Calculated properties

Compound	System	Theory	Remark	Result
Cr single atom + V_S(top) + V_S(bottom), nearest pair, in free-standing 1T-TiS₂ monolayer	-	r²SCAN+rVV10	not checked against measurements; the empty opening is metastable; assumes that the spin changes freely	trans-sheet penetration energy barrier measured from the as-landed position 1.50 eV
the reaction Co(CH3N(CH3)CH2CHN(CH3)CH3)* → Co* + CH3N(CH3)CH2CHN(CH3)CH3* on Al/Co-terminated CoAl(110)	-	harmonic transition-state theory on rev-vdW-DF2	this method missed its lab check on barriers	log10 of the forward rate constant in s⁻¹ at 200 °C -1.9; log10 of the forward rate constant in s⁻¹ at 300 °C 0.5; log10 of the forward rate constant in s⁻¹ at 400 °C 2.2
H₂O/α-quartz SiO₂(0001) (bare, Si–O–Si-terminated)	molecular adsorption, coverage 0.70 nm⁻²	RPA+rSE@PBEsol//r²SCAN+rVV10	not checked against measurements	E_ad (negative values indicate attraction to the surface) -0.18 eV
amorphous In-Ga-Zn oxide (In:Ga:Zn = 5:1:3)	O atom (bonded to 2 In, 1 Ga and 1 Zn; 2.94 Å from the defect) at an O vacancy (charge +2; the missing O was bonded to 1 Ga and 2 Zn; nearest metals Zn at 2.4 Å, Ga at 2.5 Å, Zn at 2.7 Å, Zn at 3.0 Å and Zn at 3.4 Å)	r2SCAN	not checked against measurements; a learned potential made the glass; includes a lasting rearrangement of the glass; without the cell's charged background, about 0.2 eV higher per unit of positive charge; with the core hole its sign may differ	initial-state O 1s core-level binding energy shift relative to the O average in the defect-free film 0.75 eV; ΔE_B(O 1s, initial state) with respect to the same site in the defect-free cell 0.38 eV
decomposition of surface-bound CH₃C(NH)NH₂ to surface-bound CH₃C(N)NH₂ and hydrogen adatom on Co(0001)	-	rev-vdW-DF2	-	stretched N-H bond length in the TS geometry (bond breaking) 1.45 Å; magnitude of the imaginary vibrational wavenumber at the saddle point, slab kept rigid 1104 cm-1; q_Bader(ads) at the TS -0.54 e; zero-point energy contribution to the forward activation barrier -0.18 eV
gaseous BiF	name: bismuth monofluoride	binary-encounter-Bethe (BEB) theory on Hartree-Fock orbitals with an ωB97M-V threshold	not checked against measurements	electron-impact ionisation rate coefficient for Maxwellian electrons at kT = 2 eV 5.4e-16 m³/s; electron-impact ionisation rate coefficient for Maxwellian electrons at kT = 3 eV 2.9e-15 m³/s; electron-impact ionisation rate coefficient for Maxwellian electrons at kT = 5 eV 1.3e-14 m³/s; electron-impact ionisation rate coefficient for Maxwellian electrons at kT = 10 eV 5.1e-14 m³/s
electron-impact dissociative attachment of COI₂ gas forming CI₂ and O⁻	-	ωB97M-V//ωB97X-D3(BJ)	not checked against measurements	thermochemical threshold at 0 K 5.95 eV
amorphous Al2O3 with 7.2 OH per nm²	(2,4-dimethylpentadienyl)(ethylcyclopentadienyl)ruthenium adsorbed, 1.11 nm² cell, gas at 10 Pa	transition-state theory on HSE06-D3(BJ)//r²SCAN+rVV10	not checked against measurements; one patch of a glass that a learned potential made; the slab has a lower form	log10 of the equilibrium fractional coverage of the molecular (non-dissociated) precursor state at 250 °C, ignoring its reactions -2.1